First-principles data

formula & symmetry & system & method & remark & result \\
\hline
α-cristobalite SiO₂(101) with 4.9 Q³ silanols/nm² & - & C atom (in C9H17HfN2; bonded to H, 2 C and Hf; one of 5 alike) of the adsorbed product of the step O-H* + HfCp(NMe2)3 → O-Hf(C5H5)(NMe2)2* + HNMe2, θ = 0.61 nm⁻² & r2SCAN+rVV10 & the product may have lower forms & length of the C–H bond 1.08 Å; C-C bond distance 1.42 Å; length of the C–Hf bond 2.51 Å; z − z(top heavy atom of the adsorbate-free surface) 2.7 Å \\
ZrO₂ with the monoclinic P21/c structure and dual cation substitution by La (6.25%) and Ta (6.25%) & - & Zr₂₈La₂Ta₂O₆₄ SQS supercell, one configuration, matched to the polar phase's (001) plane at +2% biaxial strain, own lowest-energy orientation & r²SCAN & not checked against measurements & mean static dielectric constant at fixed strain 22.3; low-frequency clamped dielectric constant normal to the film, long and twofold axes in-plane 25.8; mean high-frequency relative permittivity 4.85; smallest principal component of the clamped static dielectric tensor 18.0; intermediate principal static dielectric constant (strain-clamped) 22.4; ε_max^S (static, largest principal value) 26.6 \\
bare Ru(0001) & - & ordered monolayer of the thiol C12H10S (R-SH → RS* + ½ H2, R = biphenyl-4-yl), 3.17 molecules per nm², 1 per cell & optB88-vdW on rev-vdW-DF2 geometries & not checked against measurements & grafting energy per molecule from the vapour onto the ungrafted surface (favourable when negative) -2.96 eV \\
low-density amorphous InGaZnO₄ (5.24 g/cm³) & - & In atom (bonded to 5 O and 1 H; to 6 O without the defect; 2.19 Å from the defect) at an O vacancy holding one H (charge -1; as H on metal; the missing O was bonded to 2 In and 1 Ga; nearest metals Ga at 1.8 Å, In at 2.2 Å, In at 2.5 Å, Ga at 3.2 Å and In at 3.5 Å) & LAK on r2SCAN geometries & such values missed their lab check, which had only other elements; a learned potential made the glass; metals trap two of the electrons, and in HSE06 such forms are almost never as stable as charge +1; includes a lasting rearrangement of the glass & indium-115 quadrupolar coupling C_Q -164 MHz \\
bare Si(100) p(2×2) surface with tilted dimers & - & C atom (in C3H9OSi; bonded to 3 H and Si; one of 3 alike) of reacted SiMe3(OMe) (split into C3H9OSi (on Si) and CH3 (on Si)), θ = 0.85 nm⁻² & r2SCAN+rVV10 & other products may be lower & length of the C–H bond 1.09 Å; length of the C–Si bond 1.86 Å; z − z(top heavy atom of the adsorbate-free surface) 2.3 Å \\
an isolated pair of neutral N and Cr atoms & - & lowest electronic state found & scalar-relativistic r2SCAN & - & HOMO eigenvalue at an interatomic distance of 1.4 Å -4.88 eV \\
a free-standing (001) film of 5 cation layers cut from monoclinic (P21/c) ZrO2 & - & bare & r2SCAN+rVV10 & not checked against measurements & mean interplanar spacing of cation planes 1 and 2 over both film surfaces, indexed from each surface inwards 2.660 Å; mean interplanar spacing of cation planes 2 and 3 over both film surfaces, indexed from each surface inwards 2.657 Å \\
a-HfO₂ (6.7 OH/nm²) & - & reaction O-H* + Ta(NMe2)5 → O-Ta(NMe2)4* + HNMe2 (Ta(NMe2)5 = pentakis(dimethylamido)tantalum), 1.19 nm² supercell, gas pressure 10 Pa & transition-state theory on rev-vdW-DF2//r2SCAN+rVV10 & this method missed its lab check on sticking probabilities; a lower, reacted state exists; an upper limit; no saddle was found; one patch of a glass that a learned potential made & log10 of the reaction probability per surface collision at 250 °C 0.0 \\
LiB & P6₃/mmc & r2SCAN-relaxed structure & GGA-PBEsol & the lattice has imaginary phonons at 295 K in one or more functionals & ρ₀λ product along a (constant mean free path approximation) 56.8 ×10⁻¹⁶ Ω m²; (ρ₀λ)_c, constant mean free path 7.56 ×10⁻¹⁶ Ω m²; ρλ product (constant mean free path, from the direction-averaged conductivity) 17.9 ×10⁻¹⁶ Ω m² \\
bare Co(0001) & - & H2 adsorbed, 0.84 nm² cell & r2SCAN+rVV10 & - & μ_cell(after adsorption) − μ_cell(before adsorption), positive for the positive end outward 0.15 e Å; work-function shift on adsorption -0.30 eV; ΔZPE for adsorption 0.08 eV; entropy change upon adsorption within the harmonic approximation, T = 250 °C, p = 1 bar -98 J/(mol K) \\
the gas-phase dissociation CFBr → CBr + F & - & - & B2GP-PLYP-D3(BJ)//ωB97X-D3(BJ) & not checked against measurements & BDE(0 K) 4.88 eV \\
ligand exchange reaction [Ru(NH₃)₃(H₂O)₃]²⁺ + NH₃ → [Ru(NH₃)₄(H₂O)₂]²⁺ + H₂O in water & - & - & r2SCAN-D4/SMD//B3LYP-D4 with no outer waters & the same calculation in ωB97M-V/SMD missed its lab check; the method's mean absolute error on like measurements is 8.8 log units & binding constant expressed as log10 K at 25 °C 7.8 \\
HCl-assisted H₂O₂ oxidation of the Si-Si bond of the Si model cluster Si(OH)₃-SiH₃ in aqueous solution & - & multi-step oxidation pathway, 3 extra explicit waters, 1 mol L⁻¹ pre-associated etchant & ωB97M-V/SMD//B3LYP-D4 & this method missed its lab check; the change with temperature is unreliable & ΔG‡ at 80 °C (maximum rise in G from the reactants or any prior minimum) 101.3 kJ/mol; log10(k_Eyring/s⁻¹) per bond at 80 °C with 1 mol/L pre-associated etchant -2.1 \\
NH₂ on the (111) face of fluorinated bixbyite In₂O₃ with 3.4 bridging F/nm² & - & not dissociated, surface concentration 0.56E14 cm-2 & r2SCAN+rVV10 & - & shortest N-In bond length between adsorbate and surface 2.25 Å; shortest N-H···F hydrogen bond length, from adsorbate H to acceptor F 2.00 Å; largest adsorption-induced change in N-H bond length -0.008 Å \\
bare Mo(110) & - & Cl atom (bonded to 3 Mo of the surface) of the adsorbed product of the step MoCl5 → MoCl4* + Cl*, coverage 0.89 per nm² & r2SCAN+rVV10 & the product may have lower forms & shortest Cl–Mo bond length to the surface 2.46 Å; distance from Cl to the farthest surface Mo atom bonded to it 2.63 Å; z − z(top heavy atom of the adsorbate-free surface) 1.9 Å \\
ZrO₂ (polar orthorhombic Pca2₁) doped with Nd on 6.25% of the cation sublattice and charge-balanced by vacancies on 1.56% of O sites & - & zero pressure, single Zr₃₀Nd₂O₆₃ SQS realization, uniform (no nucleation or domain walls) switching through the tetragonal phase & r2SCAN+rVV10 & not checked against measurements & ferroelectric switching barrier 40.4 meV per formula unit; ΔE(reversed − initial), same dopant site occupancy 30.1 meV per formula unit; spontaneous polarisation along c, taken as half the switched charge 46.8 μC/cm2 \\
freestanding (100)-oriented monoclinic Hf₀.₅Zr₀.₅O₂ (P21/c) thin film with a thickness of 6 cation layers & - & Hf/Zr in alternate layers, double-sided adsorption, 2 H₂O per side, cell area 27 Å² & PBEsol on r2SCAN+rVV10 geometries & not checked against measurements & energy above the monoclinic bulk (space group P21/c), with H₂O referenced to the free molecule at 0 K -70.8 meV per cation \\
gaseous NiO(OH) & - & name: hydroxooxonickel & PBE0-D3(BJ)//ωB97X-D3(BJ) & not checked against measurements & VIE 10.64 eV; EA_v 2.61 eV; electron affinity (adiabatic) 2.66 eV; vertical detachment energy of the anion 2.75 eV \\
the gas-phase dissociative electron attachment e⁻ + Ta(SiH3)Cl4 → Ta(SiH3)Cl3 + Cl⁻ & - & - & PBE0-D3(BJ)//ωB97X-D3(BJ) & not checked against measurements & thermochemical onset at 0 K 0.36 eV \\
isolated Ni⁰–Ta⁰ atom pair & - & lowest-energy electronic solution found, vs. two non-interacting atoms & scalar-relativistic r2SCAN & not checked against measurements; lacks spin-orbit coupling, which matters here & V(r = 1.6 Å) 2.617 eV; V(r = 1.8 Å) -1.392 eV; V(r = 2 Å) -2.643 eV \\
isolated Y⁰–Xe⁰ atom pair & - & lowest electronic state identified & scalar-relativistic r2SCAN & - & HOMO eigenvalue at an interatomic distance of 0.8 Å -2.94 eV; HOMO eigenvalue at an interatomic distance of 0.9 Å -2.91 eV; HOMO eigenvalue at an interatomic distance of 1 Å -2.94 eV; HOMO eigenvalue at an interatomic distance of 1.1 Å -3.10 eV; HOMO eigenvalue at an interatomic distance of 1.2 Å -2.97 eV; HOMO eigenvalue at an interatomic distance of 1.3 Å -3.28 eV \\
amorphous mixed oxide of indium, gallium and zinc in the atomic proportions 3:2:1 & - & In atom (neighbours O at 2.02, 2.06, 2.15 and 2.17 Å; H at 2.40 Å; nearest metal In at 3.20 Å; 2.4 Å from the defect) at an O vacancy holding one H (charge 0; as H on metal; the missing O was bonded to 2 In, 1 Ga and 1 Zn; nearest metals Ga at 1.9 Å, In at 2.4 Å, Zn at 2.5 Å, In at 2.6 Å and In at 3.6 Å) & r²SCAN & not checked against measurements; a learned potential made the glass; it may ionize in a larger cell; this method's Ga and In couplings were 30 to 70% too small in two measured radicals; the isotropic part lacks core polarization; this form is never the stable one in HSE06 & A_iso(¹¹⁵In) 61.6 MHz; principal ¹¹⁵In hyperfine coupling constant of least magnitude 54.4 MHz; A_mid(¹¹⁵In) (hyperfine principal value of intermediate magnitude) 55.7 MHz; largest-magnitude principal value of the ¹¹⁵In hyperfine tensor 74.7 MHz \\
a shorted capacitor of wurtzite Al0.67Sc0.33N (0001) between Re(0001) electrodes & - & 8 cation planes thick, ordered alloy with zigzag chains of the rarer cation, hcp Re strained to fit the film, abrupt single-domain model, planes counted from the interface that the polarization points away from & r2SCAN+rVV10 & not checked against measurements & out-of-plane polar cation–anion displacement in cation layer 1 0.53 Å; out-of-plane polar cation–anion displacement in cation layer 2 0.50 Å; out-of-plane polar cation–anion displacement in cation layer 3 0.51 Å; out-of-plane polar cation–anion displacement in cation layer 4 0.51 Å; out-of-plane polar cation–anion displacement in cation layer 5 0.51 Å; out-of-plane polar cation–anion displacement in cation layer 6 0.51 Å \\
Hf₄NiP & P4/mcc & r2SCAN-relaxed structure & LAK & - & average Fermi velocity 3.38 ×10⁵ m/s \\
interstitial hydrogen close to the interface between Al₂O₃ and Al₀.₂₅Ga₀.₇₅N(0001) & - & depth 1.2 Å in amorphous Al₂O₃ from interface 1 (Ga-polar (0001) Al₀.₂₅Ga₀.₇₅N/a-Al₂O₃), q = +1: bonded to 1 O, q = -1: bonded to 1 Al & HSE06 & one site in one model; one charge is only metastable; the H stays a proton, with its electrons on the stack's own atoms; this method missed its lab check; includes rebonding & ET,vert(0→+1) − EV(Al₀.₂₅Ga₀.₇₅N) 2.63 eV; relaxation energy after the vertical transition from charge 0 to +1 1.26 eV; configuration coordinate displacement ΔQ for the +1/0 transition 3.6 amu^½ Å \\